formula, symmetry, system, method, remark, VBM depth below vacuum [eV]
K2MnCl4Br2, I4/mmm, "(101) surface, 22.6 Å film", hybrid DFT (HSE06), -, 7.3
MgZnO2, Pmmn, "(100) surface, 9.0 Å film", hybrid DFT (HSE06), -, 5.9
Sn2PtS6, C2/m, "sheet, 1 layer", r²SCAN+D3(BJ)+SOC, -, 6.6
(100)-oriented Cu2MgSiSe4 surface, "I-42m, tetragonal", 5.7 Å slab, DFT (PBEsol), "doubtful: the cells may differ in a second way, such as a distortion that only some of them made, so their differences needn't come from the stated change", 5.4
(100)-oriented Ag2TeI4 surface, "I4/m, tetragonal", 12.0 Å slab, DFT (PBEsol), -, 6.0
ordered SnS0.5Se1.5, "P2/m, monoclinic", "atomically thin sheet, 2-layer", rev-vdW-DF2, -, 6.2
(110)-oriented InGeI3 surface, "Cmcm, orthorhombic", 4.1 Å slab, hybrid DFT (HSE06), doubtful: the cell's symmetry or starting geometry may have kept it from a lower structure, 6.3
(11-20)-oriented InSnRbCl6 surface, "P312, trigonal", 3.5 Å slab, HISS, -, 7.8
(11-20)-oriented BiInTe2 surface, "R3m, rhombohedral", 11.0 Å slab, DFT (PBEsol), -, 4.2
Sn2TeSe6, -, "neutral Se-on-Sn antisite in a sheet, 27-atom cell", DFT (r2SCAN), -, 5.8
(001)-oriented CdPb4S5 surface, "I4/m, tetragonal", 8.8 Å slab, DFT (r2SCAN), -, 4.8
(11-20)-oriented In5NP4 surface, "R3m, rhombohedral", 6.1 Å slab, HISS, -, 6.0
(10-10)-oriented Cd6Se5Te surface, "P31m, trigonal", 6.5 Å slab, DFT (PBEsol), -, 5.7
Mo2S3Te, P2/m, "sheet, 3 layers", DFT (LDA), doubtful, 5.6
(10-11)-oriented Ba2SeH2 surface, "P-3m1, trigonal", 6.9 Å slab, HISS, -, 4.3
(100)-oriented ordered Rb0.5Li0.5Cl surface, "Cmcm, orthorhombic", 10.2 Å slab, DFT (r2SCAN), -, 6.6
(11-20)-oriented ordered Rb2S0.5Se0.5 surface, "R-3m, rhombohedral", 8.3 Å slab, TASK, -, 3.2
NiF3 (nickel(III) fluoride), "R-3, rhombohedral", "(11-20) surface, 9.6 Å slab", DFT (r2SCAN), -, 8.8
(11-20)-oriented Ge3Si2C surface, "P3m1, trigonal", 3.7 Å slab, hybrid DFT (HSE06), -, 5.1
(100)-oriented CuSrSeF surface, "P4/nmm, tetragonal", 6.0 Å slab, DFT (PBEsol), -, 3.2
RbMgIrCl6, P312, "(11-20) surface, 9.4 Å film", hybrid DFT (HSE06), -, 7.2
SrGeF6, Fm-3m, "(110) surface, 5.9 Å film", DFT (PBEsol), -, 8.5
(0001)-oriented RhSr3N3 surface, "P63/m, hexagonal", 5.3 Å slab, hybrid DFT (HSE06), -, 2.7
Ga3In3SSe5, -, atomically thin sheet, DFT (LDA), -, 5.9